At the r2SCAN level, CeGa2Zn2 in I4/mmm shows an absorption of a small sphere in water (400 to 700 nm) of 12 μm²/μm³ and an absorption of a small sphere in water (700 to 1350 nm) of 5.1 μm²/μm³.